monoclinic arsenic(III) telluride, Ca_As center, Wyckoff position 4i, 3-fold coordinated by Te, average bond length 2.67 Å by r²SCAN+rVV10 → QTAIM charge of the Ca atom with the defect in the +1 charge state 1.47 e, QTAIM charge of the Ca atom with the defect in the -1 charge state 1.41 e